Ag2Sb2MnSe6 (C2/m) was studied in GGA-PBEsol, where its longitudinal speed of sound in a polycrystal equals 3.525 km/s, its transverse speed of sound in a polycrystal equals 1.778 km/s and its elastic Debye temperature equals 209.5 K.

Sr2ZnF6 (I4/mmm) was studied in r2SCAN meta-GGA, where its calculated smallest direct gap equals 6.523 eV.

Within PET-OMat-S (machine-learned potential), Mg₃S₂Se (R3m) is found to have a volume of 24 Å³/atom.

Within r2SCAN meta-GGA, Zn₂GeTiP₄ (I4̄) is found to have a volume of 20 Å³/atom.